Simulation summary

| Compound | Space group | System | Functional | Calculated direct band gap [eV] |
|---|---|---|---|---|
| RbCsBr2F2 | I4mm | (100)-oriented surface, slab thickness = 10.4 Å | DFT-HSE06 | 3.389 |
| Al5P2Sb3 | Imm2 | (100)-oriented surface, slab thickness = 6.2 Å | sX-LDA | 0.739 |